When the (100) surface of HoPd2Si2 (I4/mmm) (4.1 Å thick layer) is calculated with PBEsol+DMFT, the largest persistent d-electron local moment in the paramagnet is 0.000 Bohr magnetons, the maximum equal-time d-shell moment is 0.731 Bohr magnetons and the quasiparticle mass renormalisation is 1.008. We ran r2SCAN+rVV10 on the (100) surface of Pb4SnS5 (I4/m) (4.6 Å thick layer) and found that its ionization potential (IP) is 4.49 eV. We ran HSE06 on La4N2O3 (C2/m) and found that its ΔE_f is -2.47 eV/atom. We ran HISS on Sc4CoRu3C8 (I-42m) and found that its calculated bandgap is 0.00 eV.